When the silicon nitride wet-etch step in which water, aided by H₂SO₄, cleaves the Si-N bond of the model cluster Si(NHSiH₃)₂F-NHSiH₃ in aqueous solution (associative route in 1 M pre-associated etchant with 3 extra explicit solvent waters) is calculated with ωB97M-V/SMD//B3LYP-D4 (remark: this method missed its lab check; no saddle was found, so a constrained structure stands in for it), the electronic energy of the first transition state relative to the separated reactants (Si-O forms) is -16.9 kJ/mol.